At the DFT-r2SCAN level, a Ga atom (bonded to 5 O at 1.84 to 2.27 Å) in amorphous InGaZnO4 of low density (5.53 g/cm³) (defect-free, quenched sample 1) (remark: such values missed their lab check; a learned potential made the glass) shows a ⁷¹Ga quadrupolar coupling constant C_Q of -20.7 MHz and an electric field gradient asymmetry parameter of 0.56.